Computed values

| compound | theory | remark | result |
|---|---|---|---|
| melt-quenched amorphous Zn0.5Ge0.22W0.17Si0.11O1.67 | r2SCAN | a learned potential made the glass | static relative permittivity ε_r 10.8 |
| melt-quenched amorphous As20Sb8Se30Te42 | r2SCAN+rVV10 | a learned potential made the glass | mass density ρ_m 5.253 g/cm3; Young's modulus 18.1 GPa; average CN 2.38; average bond length d_avg 2.636 Å; formation energy 0.0223 eV per atom |
| melt-quenched amorphous Ge16Sb35Se49 | r2SCAN with HSE06's shift | a learned potential made the glass | optical constant n at 1550 nm 3.884 |
| amorphous Ti83Al17 oxide | r2SCAN | a learned potential made the glass | static relative permittivity ε_r 25.2 |
| melt-quenched amorphous As5S36Te59 | r2SCAN+rVV10 | a learned potential made the glass | mass density ρ_m 4.738 g/cm3; Young's modulus 17.9 GPa; average CN 2.22; average bond length d_avg 2.583 Å; formation energy 0.118 eV per atom |
| melt-quenched amorphous Zn0.67W0.2In0.07Sn0.06O1.495 | r2SCAN | a learned potential made the glass | static relative permittivity ε_r 13.3 |
| melt-quenched amorphous Ga30Ge15Se55 | r2SCAN | a learned potential made the glass | static relative permittivity ε_r 12.8 |
| melt-quenched amorphous La0.75Nb0.25O1.75 | r2SCAN+rVV10 | a learned potential made the glass | mass density ρ_m 5.936 g/cm3; Young's modulus 80.2 GPa; average number of nearest neighbors per cation 6.66; average bond length d_avg 2.374 Å; formation energy -3.53 eV per atom |
| melt-quenched amorphous SiOxNy (N/(N+O) = 0.14) | r2SCAN with HSE06's shift | a learned potential made the glass | calculated Tauc gap energy E_T 6.42 eV; optical constant n at 633 nm 1.555 |
| melt-quenched amorphous Zr0.86Ti0.14O2 | r2SCAN with HSE06's shift | a learned potential made the glass | calculated Tauc gap energy E_T 4.55 eV; optical constant n at 633 nm 2.196 |
| amorphous Ge17Se55S28 | r2SCAN+rVV10 | a learned potential made the glass | mass density ρ_m 3.589 g/cm3; Young's modulus 11.1 GPa; average CN 2.34; average bond length d_avg 2.302 Å; formation energy -0.0777 eV per atom |
| amorphous In50Ge30W20 oxide | r2SCAN | a learned potential made the glass | static relative permittivity ε_r 14.9 |
| melt-quenched amorphous As13Ge50S31Sn6 | r2SCAN with HSE06's shift | a learned potential made the glass; this method failed a lab check: Tauc gap, between like materials | calculated Tauc gap energy E_T 0.491 eV |
| melt-quenched amorphous S50Si11Te39 | r2SCAN with HSE06's shift | a learned potential made the glass; this method failed a lab check: Tauc gap, between like materials | calculated Tauc gap energy E_T 0.924 eV |
| melt-quenched amorphous B0.61Al0.39O1.5 | r2SCAN | a learned potential made the glass | static relative permittivity ε_r 5.09 |
| melt-quenched amorphous Si0.69La0.18Zr0.13OxNy (N/(N+O) = 0.58) | r2SCAN+rVV10 | a learned potential made the glass | mass density ρ_m 4.017 g/cm3; Young's modulus 121 GPa; average number of nearest neighbors per cation 4.76; average bond length d_avg 2.009 Å; formation energy -2.06 eV per atom |
| melt-quenched amorphous As5Se15Te80 | r2SCAN with HSE06's shift | a learned potential made the glass; this method failed a lab check: Tauc gap, between like materials | calculated Tauc gap energy E_T 0.577 eV |
| melt-quenched amorphous Te0.5Ge0.25S0.25 | r2SCAN with HSE06's shift | a learned potential made the glass | optical constant n at 1550 nm 3.582 |
| melt-quenched amorphous As18Ge24S58 | a learned potential | - | ρ_mass 2.927 g/cm3; number density 35.60 atoms/nm³; mean coordination number (MCN) 2.66 |
| a-B10Co22Fe68 | r2SCAN | a learned potential made the glass | mass density ρ_m 7.733 g/cm3; average CN 12.5; average bond length d_avg 2.520 Å; formation energy 0.0599 eV per atom |
| amorphous Sb35Ge8Se57 | r2SCAN with HSE06's shift | a learned potential made the glass; this method failed a lab check: Tauc gap, between like materials | calculated Tauc gap energy E_T 1.18 eV |
| melt-quenched amorphous Zn0.65In0.25Ga0.1O1.175 | r2SCAN+rVV10 | a learned potential made the glass | mass density ρ_m 5.945 g/cm3; Young's modulus 104 GPa; average number of nearest neighbors per cation 4.53; average bond length d_avg 2.031 Å; formation energy -1.65 eV per atom |
| melt-quenched amorphous Si0.61Al0.39OxNy (N/(N+O) = 0.5) | r2SCAN | a learned potential made the glass | static relative permittivity ε_r 7.41 |
| melt-quenched amorphous Si0.77Mg0.16B0.07O1.805 | r2SCAN+rVV10 | a learned potential made the glass | average bond length d_avg 1.680 Å; formation energy -2.93 eV per atom |